RbTlBeF4 (P21/m); HSE; theoretical band gap: 6.10 eV